At the VASP (PBEsol) level, crystalline TaMo (B₂) at Mo-richness level 0 shows an avg. surface energy of 2.75 J m⁻², a spread in work function of 384 meV and a mean surface stress ⟨f⟩ of 1.47 N/m.